Computed values

Compound  Space group  Case  Functional  Remark  Result
NiMoB  P4/nbm  -  r2SCAN meta-GGA  -  theoretical density 8.768 g/cm^3; mean nearest-neighbour (NN) spacing 2.147 angstrom; lattice parameter along the a axis 5.274 angstrom; length of lattice vector c 9.013 angstrom; average distance d<sub>avg</sub> from Ni to the 4 nearest atoms 2.177 angstrom
HgZnSSe  P2221  (110) surface, 16.3 Å film  HSE06 hybrid DFT  -  ionization potential (IP) 6.13 eV
tetragonal perovskite potassium niobate  -  -  CAM-B3LYP  -  calculated widest band gap in the vicinity of the Fermi level 5.962 eV; calculated HOMO-LUMO energy gap ΔE<sub>HL</sub> 5.962 eV
YZrMo<sub>4</sub>  No. 216  neutral Y antisite on the Zr site, 24-atom host supercell  r2SCAN+D3(BJ)-ATM  -  near-Fermi-level density of states (DOS, window half-width ≈ 0.4 eV) 0.901 states/eV per atom
Sn7Ge4Si  P3m1  -  r2SCAN+SOC  -  near-Fermi-level density of states (DOS, window half-width ≈ 0.4 eV) 0.095 states/eV per atom
NbPd<sub>12</sub>Sn<sub>3</sub>  No. 123  Sb replacing Sn (site 2 of 2), site fraction 1/6  r2SCAN meta-GGA  -  substitution energy E<sub>sub</sub> 0.63 eV
Bi<sub>8</sub>Te<sub>3</sub>  No. 166  -  rVV10  -  second-order elastic constant C<sub>33</sub> 41.01 GPa; second-order elastic constant C<sub>44</sub> 23.79 GPa; Poisson's ratio from the Hill-averaged bulk and shear moduli 0.275
GeCr<sub>2</sub>VSe<sub>2</sub>S<sub>4</sub>  No. 1  -  HSE06 hybrid DFT  -  largest single-site spin moment (m<sub>max</sub>) 2.999 Bohr magnetons
MoReS<sub>4</sub>  No. 7  2D sheet, 1L  optB88-vdW  -  energy of cleavage 0.50 J m-2
Sc3Ga5N8  I-4m2  -  DD-RSH-CAM  -  calculated electronic band gap 3.61 eV
Ga<sub>5</sub>As<sub>3</sub>Sb<sub>2</sub>  No. 119  neutral Ga antisite on the As site (site 1 of 2), 30-atom host supercell  r2SCAN meta-GGA  -  mean outward relaxation of the nearest neighbours around the defect -0.028 angstrom; largest displacement of a host atom 0.085 angstrom
Sb<sub>4</sub>O<sub>2</sub>S<sub>2</sub>TeSe  No. 8  -  r2SCAN+D3(BJ)  -  theoretical density 5.522 g/cm^3; mean nearest-neighbour (NN) spacing 2.331 angstrom; lattice parameter along the a axis 11.52 angstrom; unit-cell parameter b 4.094 angstrom; length of lattice vector c 10.37 angstrom; conventional unit cell angle β 103.7 degrees
potassium tribromide (KBr<sub>3</sub>)  No. 166  (11-20) surface, t<sub>film</sub> = 10.6 Å  HISS  doubtful: it includes the strain energy of another functional's geometry  surface energy 0.08 J m-2
cerium antimonide (CeSb)  No. 225  (001) surface, t<sub>film</sub> = 9.4 Å  optPBE-vdW  doubtful: it includes the strain energy of another functional's geometry  surface energy 0.66 J m-2
HfMnIr<sub>2</sub>Co<sub>2</sub>Al<sub>2</sub>  No. 115  In replacing Al (8-fold site), site fraction 1/8  DFT (PBEsol)  -  lattice parameter along the a axis 4.224 angstrom; length of lattice vector c 6.128 angstrom; avg. dopant–NN distance (8 neighbors) 2.628 angstrom; atomic volume change ΔΩ/Ω<sub>0</sub> 1.586 %
Sr<sub>4</sub>Au<sub>5</sub>Ge<sub>3</sub>  No. 8  neutral vacant Au site (site 1 of 5), 36-atom host supercell  DFT-LDA  doubtful: the average over energy may be far from the value at the Fermi level itself, and can even change the other way  near-Fermi-level density of states (DOS, window half-width ≈ 0.4 eV) 0.334 states/eV per atom
Ba<sub>2</sub>AgB<sub>2</sub>O<sub>6</sub>  No. 12  -  HSE06 hybrid DFT  -  near-Fermi-level density of states (DOS, window half-width ≈ 0.4 eV) 0.084 states/eV per atom
Cu2CdGeTe4  I-42m  Ti substituting for Cu, 1 in 8  DFT (PBEsol)  doubtful  substitution energy E<sub>sub</sub> 0.22 eV
Cs<sub>2</sub>LiMnH<sub>6</sub>  No. 147  -  EV93  -  largest single-site spin moment (m<sub>max</sub>) 2.051 Bohr magnetons
Ta<sub>4</sub>Cr<sub>7</sub>Mo  No. 10  far configuration  MS2  -  near-Fermi-level density of states (DOS, window half-width ≈ 0.4 eV) 0.962 states/eV per atom
Sn<sub>2</sub>Pt<sub>2</sub>S<sub>5</sub>Se<sub>3</sub>  No. 6  Sb replacing S (site 2 of 5), site fraction 1/10  HSE06+D3(BJ)  -  substitution energy E<sub>sub</sub> 1.85 eV
K<sub>2</sub>MgH<sub>4</sub>(001) surface  No. 139  t<sub>film</sub> = 13.4 Å  r2SCAN+rVV10  -  ionization potential (IP) 3.83 eV
La6ZnIn  I4/mmm  (100) surface, 7.9 Å film  r2SCAN meta-GGA  -  calculated electronic band gap 0.00 eV
ZrRhAg<sub>2</sub>(100) surface  No. 139  t<sub>film</sub> = 7.6 Å  HSEsol  -  calculated electronic band gap 0.00 eV
Mn<sub>4</sub>NiAuN<sub>2</sub>  No. 187  -  SevenNet-0 (machine-learned potential)  -  atomic volume 11.6 Å³/atom
Zr<sub>2</sub>VFe<sub>3</sub>  No. 166  Hf replacing Zr, site fraction 1/8  r2SCAN+rVV10  doubtful  near-Fermi-level density of states (DOS, window half-width ≈ 0.4 eV) 0.764 states/eV per atom; DOS spin polarization near E<sub>F</sub> 19.59 %; net spin magnetisation per cell 15.54 Bohr magnetons; largest single-site spin moment (m<sub>max</sub>) 2.395 Bohr magnetons
Na<sub>5</sub>BrI<sub>4</sub>(110) surface  No. 139  t<sub>film</sub> = 12.7 Å  DFT-LDA  -  conduction band minimum below the vacuum level 2.82 eV
Li<sub>2</sub>MgCoF<sub>6</sub>  No. 146  -  BLYP  -  largest single-site spin moment (m<sub>max</sub>) 2.682 Bohr magnetons
K<sub>2</sub>SrCd<sub>2</sub>O<sub>4</sub>  No. 12  -  HSE06 hybrid DFT  -  formation energy per atom -1.49 eV/atom
CoSn<sub>4</sub>(110) surface  No. 68  t<sub>film</sub> = 8.2 Å  DFT (PBEsol)  -  near-Fermi-level density of states (DOS, window half-width ≈ 0.2 eV) 0.641 states/eV per atom
GaAl<sub>4</sub>As<sub>2</sub>Sb<sub>3</sub>(010) surface  No. 8  t<sub>film</sub> = 8.4 Å  r2SCAN meta-GGA  -  ionization potential (IP) 5.23 eV
cinnabar-type mercury selenide  -  Ni replacing Hg, site fraction 1/12  r2SCAN+rVV10  -  lattice parameter along the a axis 4.183 angstrom; length of lattice vector c 9.800 angstrom; avg. dopant–NN distance (2 neighbors) 2.349 angstrom; atomic volume change ΔΩ/Ω<sub>0</sub> -4.160 %